compound, system, theory, remark, result
amorphous In-Ga-Zn oxide (In:Ga:Zn = 2:3:1), "O atom (bonded to 2 In and 2 Zn; 3.25 Å from the defect) at an O vacancy (charge 0; the missing O was bonded to 2 Ga and 1 Zn; nearest metals Ga at 1.6 Å, Ga at 1.7 Å, Zn at 2.7 Å, Ga at 3.4 Å and Zn at 3.5 Å)", LAK on r²SCAN geometries, such values missed their lab check; a learned potential made the glass, nuclear quadrupole coupling constant C_Q of ¹⁷O -2.35 MHz
amorphous InGaZnO_x (In/Ga/Zn molar ratio 1/3/6), "O atom (bonded to 4 Zn; 3.90 Å from the defect) at an O vacancy holding one H (charge -1; as H on metal; the missing O was bonded to 1 Ga and 3 Zn; nearest metals Zn at 1.5 Å, Ga at 1.7 Å, Zn at 2.0 Å, Zn at 2.3 Å and Ga at 3.5 Å)", HSE06 on r²SCAN geometries, "such values missed their lab check; a learned potential made the glass; metals trap two of the electrons, and in HSE06 such forms are almost never as stable as charge +1", nuclear quadrupole coupling constant C_Q of ¹⁷O 4.65 MHz
amorphous InGaZnO_x (In/Ga/Zn molar ratio 3/2/1), "O atom (bonded to 2 In and 1 Ga; 3.96 Å from the defect) at interstitial H (charge -1; as a hydroxyl; nearest metals Ga at 2.4 Å, In at 2.7 Å, Ga at 2.8 Å, Ga at 3.0 Å and Ga at 3.0 Å)", LAK on r²SCAN geometries, "such values missed their lab check; a learned potential made the glass; metals trap two of the electrons, and in HSE06 such forms are almost never as stable as charge +1", nuclear quadrupole coupling constant C_Q of ¹⁷O 4.77 MHz
a-GaZnO (Ga:Zn = 5:1), "O atom (bonded to 2 Ga and 1 Zn at 1.84 to 2.07 Å), pristine structure from quench run 7", r2SCAN, such values missed their lab check; a learned potential made the glass, nuclear quadrupole coupling constant C_Q of ¹⁷O -5.11 MHz; ηQ 0.87
amorphous InGaZnO_x (In/Ga/Zn molar ratio 10/1/1), "O atom (bonded to 3 In and 1 Zn; 3.62 Å from the defect) at an O vacancy holding two H (charge 0; as two H on metals; the missing O was bonded to 2 Ga and 1 Zn; nearest metals Ga at 1.6 Å, Ga at 2.1 Å, Zn at 2.1 Å, Ga at 3.2 Å and In at 3.5 Å)", LAK on r²SCAN geometries, such values missed their lab check; a learned potential made the glass; includes a lasting rearrangement of the glass, nuclear quadrupole coupling constant C_Q of ¹⁷O 1.37 MHz
a-InGaO (In:Ga = 1:2), "O atom (bonded to 2 In and 2 Ga; 3.35 Å from the defect) at an O vacancy (charge +2; the missing O was bonded to 1 In and 2 Ga; nearest metals Ga at 2.1 Å, In at 2.1 Å, Ga at 2.2 Å, Ga at 2.6 Å and Ga at 3.4 Å)", LAK on r²SCAN geometries, such values missed their lab check; a learned potential made the glass, nuclear quadrupole coupling constant C_Q of ¹⁷O -3.60 MHz
amorphous InGaZnO_x (In/Ga/Zn molar ratio 3/1/2), "O atom (bonded to 1 In, 1 Ga and 1 Zn; 2.93 Å from the defect) at an O vacancy with one H 4.4 Å away (charge -1; as H on metal; the missing O was bonded to 3 In; the metals nearest to the vacant site are In at 1.5 Å, In at 2.2 Å, Ga at 2.5 Å, In at 2.7 Å and In at 3.5 Å)", LAK on r²SCAN geometries, "such values missed their lab check; a learned potential made the glass; it may ionize in a larger cell; metals trap two of the electrons, and in HSE06 such forms are almost never as stable as charge +1; includes a lasting rearrangement of the glass; the sign means little, as η is near 1", nuclear quadrupole coupling constant C_Q of ¹⁷O -3.35 MHz
amorphous InGaZnO_x (In/Ga/Zn molar ratio 3/1/1), "O atom (bonded to 2 In and 2 Zn at 2.05 to 2.17 Å), pristine structure from quench run 7", HSE06 on r²SCAN geometries, such values missed their lab check; a learned potential made the glass, nuclear quadrupole coupling constant C_Q of ¹⁷O 2.35 MHz
a-GaZnO (Ga:Zn = 2:1), "O atom (bonded to 2 Ga and 1 Zn at 1.84 to 2.00 Å), pristine structure from quench run 6", HSE06 on r²SCAN geometries, such values missed their lab check; a learned potential made the glass, nuclear quadrupole coupling constant C_Q of ¹⁷O 5.16 MHz
a-InZnO (In:Zn = 5:1), "O atom (bonded to 3 In and 1 Zn; 2.85 Å from the defect) at interstitial H (charge -1; as a hydroxyl; nearest metals In at 2.4 Å, Zn at 2.5 Å, In at 2.7 Å, In at 2.9 Å and In at 2.9 Å)", r2SCAN, "such values missed their lab check; a learned potential made the glass; it may ionize in a larger cell; metals trap two of the electrons, and in HSE06 such forms are almost never as stable as charge +1", nuclear quadrupole coupling constant C_Q of ¹⁷O 2.76 MHz; ηQ 0.63
amorphous Ga-Zn oxide (Ga:Zn = 1:2), "O atom (bonded to 1 Ga and 3 Zn at 1.85 to 2.10 Å) (the 3rd highest in coupling of 3 such), defect-free, quenched sample 7", HSE06 on r²SCAN geometries, such values missed their lab check; a learned potential made the glass, nuclear quadrupole coupling constant C_Q of ¹⁷O -3.63 MHz
amorphous InGaZnO_x (In/Ga/Zn molar ratio 2/1/3), "O atom (bonded to 4 Zn; 2.57 Å from the defect) at interstitial H (charge -1; as a hydroxyl; nearest metals Zn at 2.3 Å, Zn at 2.4 Å, Ga at 2.7 Å, Zn at 2.9 Å and Ga at 3.0 Å)", r2SCAN, "such values missed their lab check; a learned potential made the glass; it may ionize in a larger cell; metals trap two of the electrons, and in HSE06 such forms are almost never as stable as charge +1", nuclear quadrupole coupling constant C_Q of ¹⁷O 3.10 MHz; ηQ 0.23
a-InGaO (In:Ga = 1:5), "O atom (bonded to 1 In and 2 Ga; 3.92 Å from the defect) at an O vacancy (charge +2; the missing O was bonded to 3 Ga; nearest metals Ga at 2.2 Å, Ga at 2.6 Å, Ga at 2.9 Å, Ga at 3.1 Å and Ga at 3.1 Å)", r2SCAN, such values missed their lab check; a learned potential made the glass, nuclear quadrupole coupling constant C_Q of ¹⁷O 6.35 MHz; ηQ 0.25
In2O3 in the amorphous phase, "O atom (bonded to 4 In; 3.86 Å from the defect) at an O vacancy (charge +2; the missing O was bonded to 3 In; nearest metals In at 2.3 Å, In at 2.3 Å, In at 2.6 Å, In at 3.0 Å and In at 3.5 Å)", HSE06 on r²SCAN geometries, such values missed their lab check; a learned potential made the glass; includes a lasting rearrangement of the glass, nuclear quadrupole coupling constant C_Q of ¹⁷O -2.86 MHz
amorphous In-Ga-Zn oxide (In:Ga:Zn = 1:4:1), "O atom (bonded to 1 In and 2 Ga; 3.44 Å from the defect) at an O vacancy (charge +2; the missing O was bonded to 2 Ga and 1 Zn; nearest metals Ga at 2.0 Å, Ga at 2.3 Å, Ga at 2.6 Å, Zn at 2.7 Å and In at 3.4 Å)", HSE06 on r²SCAN geometries, such values missed their lab check; a learned potential made the glass; includes a lasting rearrangement of the glass, nuclear quadrupole coupling constant C_Q of ¹⁷O 5.38 MHz
a-InZnO (In:Zn = 1:5), "O atom (bonded to 1 In and 3 Zn at 1.94 to 2.17 Å), pristine structure from quench run 5", HSE06 on r²SCAN geometries, such values missed their lab check; a learned potential made the glass, nuclear quadrupole coupling constant C_Q of ¹⁷O 2.03 MHz